InGa₂B₂P₅ (R3m, #160), at 1.5 GPa / SevenNet-0 (machine-learned potential) / lowest ω_opt(Γ) (< 0 if imaginary) 28.72 cm⁻¹
CuIn₂SbSe₂ (I4̄m2, #119) / PET-OMat-S+D3(BJ) (machine-learned potential) / lowest ω_opt(Γ) (< 0 if imaginary) 29.98 cm⁻¹
potassium sodium titanium fluoride (KNaTiF₆) (P312, #149) / DFT-PBEsol / lowest ω_opt(Γ) (< 0 if imaginary) 59.87 cm⁻¹ / average electronic part of the relative permittivity 2.027 / mean long-wavelength refractive index 1.424 / birefringence Δn (ne − no) -0.021
silver gold selenide (Ag₃AuSe₂) (R32, #155), -1% uniaxial deformation along [112̄0] / PET-MAD-S 1.6 (machine-learned potential) / lowest ω_opt(Γ) (< 0 if imaginary) 51.80 cm⁻¹
ordered KLiSe₀.₅Te₀.₅ (P4mm, #99), ε = +2.4% along [110], all other strain components zero / r2SCAN+D3(BJ) / lowest ω_opt(Γ) (< 0 if imaginary) 80.08 cm⁻¹ / average electronic part of the relative permittivity 3.934 / mean long-wavelength refractive index 1.983
Cd5SSe3Te (R3m), at 4 GPa / DFT-PBEsol / lowest ω_opt(Γ) (< 0 if imaginary) 14.83 cm⁻¹
rocksalt NbC (Fm3̄m, #225), [110], [001] shear strain component = +5.4% / DFT-PBEsol / lowest ω_opt(Γ) (< 0 if imaginary) 537.6 cm⁻¹
Ba₂ZnSeO₆ (Fm3̄m, #225), (001)-plane biaxial strain: -1.2% / DFT-PBEsol / lowest ω_opt(Γ) (< 0 if imaginary) 95.83 cm⁻¹